{"compound": "ordered MoSSe0.25Te0.75", "space_group": "Pm, no. 6", "method": "PET-OMat-S+D3(BJ) (machine-learned potential)", "ΔEf [eV/atom]": -0.7}
{"compound": "Bi3SbTe6", "system": "two-dimensional structure, under an in-plane biaxial strain of -1.5%", "method": "PBE+D3(BJ)", "remark": "doubtful", "ionization energy [eV]": 4.3}
{"compound": "B2 LuIr", "method": "LAK", "remark": "doubtful: the k-mesh, or the interpolation on it, may be too coarse", "mean density of states in a window of roughly ±0.2 eV centred on EF [states/eV per atom]": 0.126}
{"compound": "Ti2NbVS8", "space_group": "Pmmm, no. 47", "system": "+3% shear, axes [010] and [100]", "method": "LDA", "mean density of states in a window of roughly ±0.4 eV centred on EF [states/eV per atom]": 0.521, "maximum local spin moment [μB]": 0.000}
{"compound": "Hf6TaCo3C8", "space_group": "P6/mmm, no. 191", "method": "PBE", "cell volume per atom [A^3/atom]": 11}
{"compound": "Cu5Co4Ni", "space_group": "P4/mmm, no. 123", "method": "EAM (force field)", "remark": "doubtful: it relaxed to a cell whose proportions differ from the given one's by over 8%", "elastic stiffness constant C11 [GPa]": 110.5, "elastic stiffness constant C12 [GPa]": 149.6, "elastic stiffness constant C13 [GPa]": 108.9, "elastic stiffness constant C33 [GPa]": 156.7, "elastic stiffness constant C44 [GPa]": 82.58}
{"compound": "YPdZnAl", "space_group": "F-43m", "method": "MACE-MPA-0 (machine-learned potential)", "speed of sound (longitudinal, polycrystalline) [km/s]": 3.969, "isotropic aggregate VS [km/s]": 1.082, "θD^el [K]": 139.2}
{"compound": "ScBiO3", "space_group": "R3c, no. 161", "method": "MACE-MPA-0+D3(BJ) (machine-learned potential)", "ΔEf [eV/atom]": -2.6}
{"compound": "Ru5Pt3", "space_group": "P-6m2, no. 187", "method": "PBEsol+SOC", "mean density of states in a window of roughly ±0.2 eV centred on EF [states/eV per atom]": 1.108}
{"compound": "InB3P4", "space_group": "P-43m, no. 215", "method": "MACE-MPA-0 (machine-learned potential)", "calculated Vickers hardness (empirical relation) [GPa]": 6.481, "speed of sound (longitudinal, polycrystalline) [km/s]": 6.669, "isotropic aggregate VS [km/s]": 3.358, "θD^el [K]": 456.8}
{"compound": "ordered GeS1.25Se0.75", "space_group": "P3m1, no. 156", "system": "+3.6% shear, axes [1-100] and [0001]", "method": "PBE+D3(BJ)", "mean density of states in a window of roughly ±0.4 eV centred on EF [states/eV per atom]": 0.185, "elastic strain energy [meV atom⁻¹]": 0.858, "shear stress τ [GPa]": 0.360}
{"compound": "W2MoO9", "space_group": "Cmmm, no. 65", "system": "+2.25% shear, axes [100] and [010]", "method": "PBE", "remark": "doubtful: the gap is so narrow that the bands may be inverted", "electron effective mass [m_0]": 0.23}
{"compound": "Pd3Pt2NiSi3", "space_group": "Pm, no. 6", "method": "PBEsol", "cell parameter a [Å]": 6.292, "b-axis lattice constant [Å]": 3.511, "lattice parameter c [Å]": 6.344, "calculated density [g/cm3]": 11.60, "mean nearest-neighbour (NN) spacing [Å]": 2.386, "angle between the a and c axes of the conventional cell [degrees]": 119.5}
{"compound": "Zn2SSe", "space_group": "R3m", "method": "Stillinger-Weber (force field)", "cell volume per atom [A^3/atom]": 21}
{"compound": "B6N5P", "space_group": "Cm, no. 8", "system": "(010) plane strained biaxially by +1%", "method": "r²SCAN", "electron effective mass [m_0]": 0.45}
{"compound": "GaAl2", "space_group": "P-3m1", "system": "-2.4% biaxial strain in the (0001) plane", "method": "BLYP", "remark": "doubtful", "Fermi-surface average of vF [10⁵ m/s]": 12.47}
{"compound": "LaIrGe", "space_group": "I4_1md, no. 109", "system": "in the LaAlGe lattice", "method": "PBEsol", "elastic stiffness constant C33 [GPa]": 160.1, "elastic stiffness constant C44 [GPa]": 16.58, "ν_VRH": 0.405, "speed of sound (longitudinal, polycrystalline) [km/s]": 3.591, "isotropic aggregate VS [km/s]": 1.437, "θD^el [K]": 170.8}
{"compound": "GaBSb2", "space_group": "P-4m2", "system": "at 4 GPa", "method": "PET-OMat-S (machine-learned potential)", "cell volume per atom [A^3/atom]": 23}
{"compound": "Al3P2N", "system": "sheet", "method": "PBEsol", "average in-plane Young's modulus Y2D [N/m]": 68.66}
{"compound": "ZnNiO2", "space_group": "C2/m", "method": "PBE", "remark": "not the ground state", "magnetic moment per atom [μ_B/atom]": 0.0}
{"compound": "Ta5NbRu6", "space_group": "C2/m", "system": "at 6 GPa", "method": "r²SCAN", "d_max from Ru to its first coordination shell [Å]": 3.217, "relative volume change [%]": -2.203}
{"compound": "Ru2N", "space_group": "R-3m, no. 166", "method": "PET-OMAD-S (machine-learned potential)", "ΔEf [eV/atom]": 0.4}
{"compound": "Pb2Hf2N3F3", "space_group": "Pmmm, no. 47", "system": "pressure: 12 GPa", "method": "PBE", "cell volume per atom [A^3/atom]": 14}
{"compound": "SrPbCl4", "space_group": "P4/nmm, no. 129", "method": "rev-vdW-DF2", "cell volume per atom [A^3/atom]": 27}